The complex formed by Sn at the Ga position and a Zn vacancy in monoclinic IGZO (InGaZnO4) (P2/m) (Ga and Zn ordered in rows, charge 0, spin 1/2, about C1 symmetry, nucleus: In with 6 O at 2.13 to 2.22 Å, 2.22 Å from the atom with the most spin, the higher in isotropic coupling's size of 2 such) was studied in DD-PBE0 on HSE06 geometries (remark: this charge is never the stable one), where its e²Qq/h of ¹¹⁵In equals 195 MHz and its atomic spin population (Voronoi partitioning) equals -0.005 electrons.
Within r2SCAN meta-GGA, Zn0.67Mg0.33O (wurtzite), Hf content 2.08% of cation sites, compensating cation vacancies 2.08% of cation sites (unstressed, disorder represented by a single Zn30Mg16HfO48 quasirandom cell) (remark: the same calculation in r2SCAN+rVV10 missed its lab check) is found to have an ε_∞ perpendicular to c of 3.60 and an electronic contribution-only relative permittivity ε_∞,33, 3 ∥ c of 3.68.
The band of the antisymmetric Si-H stretch of SiH3 bonded to Si (one mode per cell) at the reacting site after the step Si2H6(g) → Si2H5* + H* (at an adatom and the nearest rest atom (bare Si and bare Si)) on clean Si(111)-2×2 with adatoms (in-plane cell area of 1.5 nm²) was studied in GGA-PBEsol (remark: not checked against measurements; the product may have lower forms), where its integrated IR absorption intensity per cell, polarised along the surface normal equals 48 km/mol.
hydrogen interstitial (H_i) in a-In-Ga-Zn-O with In:Ga:Zn = 1:3:2 (Δμ = 0 relative to ½H2, E_F = CBM, sample 8 with 168 atoms) was studied in DD-PBE0 (remark: a learned potential made the glass; not checked against measurements), where its E_f at the most stable site (q = +1) equals -0.25 eV and its formation energy at the most stable site in charge state -1 (hydride only at charge -1) equals -0.10 eV.
Within rev-vdW-DF2//r2SCAN+rVV10, the reaction O-H* + Hf(MeCp)2Me2 → O-Hf(MeCp)2Me* + CH4 (Hf(MeCp)2Me2 = dimethylbis(methylcyclopentadienyl)hafnium) on W native oxide, modeled as a-WO3 with 4.1 OH/nm² (A = 1.46 nm² per cell) (remark: r2SCAN+rVV10 missed its lab check on barriers; one patch of a glass that a learned potential made) is found to have an E_TS − E_IS, with the adsorbed state as initial state (IS) of 0.26 eV and a saddle-point energy relative to the isolated reactants of -0.61 eV.
Within rev-vdW-DF2, WCl6 over Ir(111) partly covered by a (2×2) O adlayer of one-quarter monolayer in fcc threefold hollows (coverage 0.98 per nm², reacted: split into WCl5 (on Ir and O) and Cl (on Ir), 1 W-Cl bond opened) (remark: not checked against measurements; other products may be lower) is found to have a reactive adsorption energy from the gas (negative if exothermic) of -3.36 eV.
One NH3 molecule in OSG network (SiCOH) of composition Si27C18O45H54 with 1.5 silicon atoms per CH3 group (at the bottleneck of one simulation cell, centered 1.82 Å from the nearest atom of the unperturbed glass, shortest guest–host contact H···H 2.22 Å) was studied in PBE0-D3(BJ) on r2SCAN+rVV10 geometries (remark: not checked against measurements; the glass is a bond-switching model), where its permeation activation energy E_P (maximum along the most favorable pathway through the glass, measured from the free gas) equals -0.07 eV and its diffusion energy barrier ΔE_diff (top of the easiest pathway through the glass, with the lowest-energy site as zero) equals 0.34 eV.
An O atom (bonded to 1 In and 2 Ga at 1.89 to 2.03 Å) in amorphous InGaO_x (In/Ga = 1/1) (defect-free quenched configuration #3) was studied in r2SCAN with semicore states (remark: such values missed their lab check; a learned potential made the glass), where its ¹⁷O quadrupolar coupling constant C_Q equals 6.32 MHz.
the gas-phase dissociative electron attachment e⁻ + OsOCl4 → OsCl4⁻ + O was studied in r2SCAN-D4//ωB97X-D3(BJ) (remark: not checked against measurements), where its minimum energy thermochemically required for the reaction at 0 K equals 1.11 eV.
Cu at the Ga position in wurtzite gallium nitride (q = -1, S = 1/2, n_def = 1 × 10²⁰ cm⁻³, T = 300 K, RTA solution, no scattering by free electrons or holes) was studied in HSE06 (partly with r2SCAN force constants) + T-matrix and Boltzmann transport (remark: the same calculation in r2SCAN missed its lab check on dopants that give free carriers; the defect's scattering is probably a little low; leaves out scattering by the defect's spin or reorientation), where its upper cutoff frequency for 50% of the cumulative phonon thermal conductivity equals 4.6 THz and its MFP below which phonons contribute 50% of the lattice thermal conductivity equals 100 nm.
Within a collision-limit estimate on ωB97M-V//PBE0-D3(BJ), the gas-phase reaction GeF2 → GeF + F (remark: not checked against measurements) is found to have a log10(k∞,max/s⁻¹) at 200 °C of -44.1, a log10(k∞,max/s⁻¹) at 300 °C of -33.6 and a log10(k∞,max/s⁻¹) at 400 °C of -26.2.
the gas-phase reaction SiMe2(OMe)2 + H2O → SiMe2(OH)(OMe) + MeOH was studied in CCSD(T)//PBE0-D3(BJ) (remark: not checked against measurements; the barrier from the reactants' complex may be much higher), where its single-step enthalpy barrier at 298 K from separated reactants equals 109.0 kJ/mol.
tetragonal (P42/nmc) Hf0.5Zr0.5O2 with Sc on 6.25% of the cation sites, compensating vacancies on 1.56% of the O sites and uncompensated vacancies on 1.56% of the O sites (stress-free, one quasi-random Hf15Zr15Sc2O62 cell) was studied in HSE06 hybrid DFT (remark: not checked against measurements; the tetragonal cell is distorted, and is tetragonal only on average), where its average high-frequency dielectric constant ε_∞ equals 4.69.
Within HSE06-D3(BJ)//r2SCAN+rVV10, the reaction Al(Me2amd)* + 2 F* → AlF2(Me2amd)(g) (Me2amd = N,N'-dimethylacetamidinate) at the added Al atom (originally bonded to 5 F) on α-AlF3 (01-12) surface with one additional AlF3 unit on it (surface area of 1.92 nm² per cell) (remark: not checked against measurements; a state may be metastable) is found to have an energy required for desorption of the etch product of 2.74 eV.
the aqueous cleavage of the Ga-As bond of Ga(OH)2(H2O)-AsH2 (a cluster model of GaAs) by H3PO4 (4 further explicit waters, etchant at 1 mol/L, a path on which the metal first binds the new group) was studied in ωB97M-V/C-PCM//B3LYP-D4 (remark: this method missed its lab check; includes the metal's uptake of water; the metal may hold too few waters), where its free energy of the product complex with respect to the isolated reactants at 25 °C equals 3.3 kJ/mol.
Within RPBE//r2SCAN+rVV10, the etch step *MoCl4 + *Cl → MoCl5(g) (the Mo is an adatom, and takes Cl from the terrace) on Mo(110) with 5.4 Cl per nm² on its terrace (1.12 nm² cell) (remark: not checked against measurements; the open-shell product is less sure) is found to have a reaction energy to the separated products of 2.95 eV, a desorption energy of the product molecule of 3.10 eV and an energy cost of releasing the gaseous product from its lowest adsorbed form found of 3.61 eV.
the reaction 19 Mo(s) + MoH2Cp2(g) → 10 Mo2C(s) + 6 H2(g) was studied in rev-vdW-DF2 (remark: this method missed its lab check, putting depositions too far uphill), where its reaction energy (electronic) equals -7.08 eV, its reaction free energy at 200 °C with each gas at 1 bar equals -11.15 eV, its reaction free energy at 300 °C with each gas at 1 bar equals -11.71 eV and its reaction free energy at 400 °C with each gas at 1 bar equals -12.30 eV.
Within rev-vdW-DF2, cyclo-[C(C(CH2)(CH3))CHCHC(CH2)CHCH] on Ru(0001) is found to have an adsorbate net charge from Bader charge analysis of -0.77 e, an adsorbate-induced work function change, one adsorbate per 1.59 nm² of -0.97 eV and a highest unscaled harmonic adsorbate frequency ω_max of 3087 cm⁻¹.
Within RPBE//rev-vdW-DF2, an adlayer of N(CH3)2 on the Al-terminated (100) surface of RuAl (in-plane cell area 1.07 nm²) (remark: not checked against measurements; a forced packing, past saturation; the program warned about an electronic state) is found to have a mean formation energy per adsorbate at 7.4 per nm², referenced to CH4(g), NH3(g) and H2(g) of 3.90 eV.
An N atom (bonded to C and Si; one of 4 alike) of gaseous tetrakis(isocyanato)silane (Si(NCO)4) (isolated gas-phase molecule) was studied in r2SCAN+rVV10, where its bonded N–C distance equals 1.20 Å and its bonded N–Si distance equals 1.68 Å.
W at the Ga position in beta-gallium oxide (C2/m) (Ga site with O coordination number 6 and average bond distance 2.00 Å, supercell moment 0 μB for charge +3, 1 μB for charge +2) was studied in HISS (remark: the host also self-traps holes; such values missed their lab check), where its emission bandwidth at 0 K for hole capture by a center of charge +2 equals 0.56 eV.
Within scalar-relativistic ωB97M-V, a pair of neutral Be and F atoms in vacuum (lowest-energy state found, classical scattering from the repulsive branch, as a function of c.m. collision energy) (remark: not checked against measurements) is found to have a σ_m at 100 eV of 1.15 Å², a σ_m at 300 eV of 0.528 Å², a σ_m at 1000 eV of 0.177 Å² and a σ_m at 3000 eV of 0.0559 Å².
One impact of a neutral 15 eV Ar atom on rearranged amorphous Si3N4 with NH2 and NH groups (incident along the normal, aimed at a point 0.1 Å from the highest Si atom, on a line that passes 0.60 Å from H 0.7 Å above the top and 0.66 Å from N at the top, slab at 0 K, at the moment of the greatest force on the projectile) was studied in RPBE on r2SCAN geometries (remark: not checked against measurements; one trajectory, not a mean; a learned potential made the glass), where its E_pot − E_pot(slab at rest, projectile at ∞) equals 5.35 eV.
Within PBEsol on r2SCAN geometries, the γ-line for a rigid shift of 1/6[11-2] on the (111) plane of cubic indium phosphide (InP) (F-43m) (slip between the narrowly spaced planes (glide set), 2×10²⁰ valence-band holes per cubic centimetre) (remark: not checked against measurements) is found to have a γ_usf with in-plane atomic positions held fixed and relaxation along the plane normal of 1054 mJ/m² and a γ-surface energy at the full slip vector, atoms relaxed only perpendicular to the slip plane of 19.0 mJ/m².
a 5-layer stack of BN in Ab Ba Ac Ba Ab stacking (stacking notation starts at the bottom, capitals mark anions) was studied in DFT-LDA (remark: not checked against measurements), where its VBM relative to the vacuum level above equals -6.131 eV and its conduction-band minimum (CBM) measured from the upper-surface vacuum level equals -1.971 eV.
Within RPBE//rev-vdW-DF2, the loss of one H atom from adsorbed CHCHC to the Co(0001) surface, leaving CCHC* and H* (remark: not checked against measurements) is found to have an energy change of the surface reaction, each species adsorbed on its own of 0.17 eV.
an O vacancy near the interface of amorphous ZrO2 on amorphous Al2O3 (4.1 Å into the amorphous ZrO2 from interface 2, at a site bonded to 3 Zr, Fermi level at the VBM of amorphous ZrO2, against O2 molecules) was studied in HSE06 hybrid DFT (remark: one site in one model; not converged with the cell's size; not checked against measurements), where its ΔH_f (q = +1) equals 1.39 eV and its ΔH_f (q = 0) equals 5.68 eV.
A Sb atom (bonded to 3 C, and to 3 Cu of the surface) of intact adsorbed SbMe3 on clean Cu(111) (adsorbate coverage of 1.14 per nm²) was studied in r2SCAN ΔSCF on r2SCAN+rVV10 geometries (remark: its lab check passed, but had no case like this; its calibration, in a metal, may not carry over), where its Sb 3d5/2 BE (vs. E_F, one-point calibration to experiment) equals 529.04 eV.
An O atom (bonded to 2 In and 1 Ga; 3.21 Å from the defect) at interstitial H (charge -1; as a hydroxyl; nearest metals In at 2.6 Å, Ga at 2.6 Å, In at 2.6 Å, Ga at 2.9 Å and Ga at 3.3 Å) in amorphous 1:2:1 indium-gallium-zinc oxide was studied in HSE06 on r2SCAN geometries (remark: such values missed their lab check; a learned potential made the glass; metals trap two of the electrons, and in HSE06 such forms are almost never as stable as charge +1; includes a lasting rearrangement of the glass), where its ¹⁷O quadrupolar coupling constant C_Q equals 5.26 MHz.
An ordered monolayer of the thiol C8H18S (R-SH → RS* + ½ H2, R = octyl) on bare Ag(111) was studied in r2SCAN+rVV10 on rev-vdW-DF2 geometries (remark: this kind of calculation missed its lab check; without the metal adatoms that real thiolates bind), where its grafting density σ with minimum energy per molecule (σ = 3.97, 4.63 or 5.56) equals 3.97 molecules/nm².
Within r2SCAN meta-GGA, an In atom (bonded to 6 O at 2.12 to 2.46 Å) in amorphous 2:2:1 indium-gallium-zinc oxide (defect-free quenched configuration #4) (remark: such values missed their lab check, which had only other elements; a learned potential made the glass) is found to have a ¹¹⁵In C_Q of 206 MHz and an EFG tensor asymmetry of 0.49.
Ta(CH3)3Cl2 + BH3 → TaH(CH3)2Cl2 + BH2CH3 (gas-phase ligand exchange) was studied in ωB97X-D3(BJ), where its reacting Ta-C bond length in reactant 1 equals 2.14 Å, its Mayer bond order in reactant 1 of the Ta–C bond involved in the reaction equals 1.10, its Hirshfeld partial charge on the Ta atom of the first reactant equals 0.68 e, its length of the reacting B–H bond in the second reactant equals 1.20 Å, its BO_Mayer(B–H) of the reacting bond in reactant 2 equals 0.98 and its Hirshfeld charge on B in the second reactant equals 0.18 e.